First-principles data

Calculations on YCu2Si2 [I4/mmm] (pair: Cu Si) with PET-MAD scaled to r²SCAN, in a cluster expansion on structures that the potential relaxed and DFT didn't yield an order–disorder Tc (MLIP cluster expansion, rescaled to DFT) of 3870 K, an antisite defect fraction xAS(1000 K) from a DFT-scaled MLFF cluster expansion of 0.0 % and an ordering energy from an MLIP-based cluster expansion, scaled to DFT of 251 meV atom⁻¹.

Calculations on As2 Cs1 Ir1 Ru1 [I-4m2] (pair: Ir Ru) with PET-MAD scaled to r²SCAN, in a cluster expansion on structures that the potential relaxed and DFT didn't yield an order–disorder Tc (MLIP cluster expansion, rescaled to DFT) of 230 K, an onset temperature of the fully disordered phase (DFT-scaled ML-potential cluster expansion) of 251 K, an antisite defect fraction xAS(1000 K) from a DFT-scaled MLFF cluster expansion of 50 % and an ordering energy from an MLIP-based cluster expansion, scaled to DFT of 9 meV atom⁻¹.